At the r2SCAN on r2SCAN+rVV10 geometries level, a surface Pd atom (bonded to 9 Pd, and to C of the adsorbate; 0.2 Å above the adsorbate-free surface's top heavy atom) beside the adsorbed product of the step AlMe3 → AlMe2* + Me* on adsorbate-free Pd(111) (surface coverage 0.95 nm⁻²) (remark: the product may have lower forms) shows a ground-state QTAIM charge of Pd of 0.07 e and a Bader charge of Pd with the core hole (hole charge included) of 0.21 e.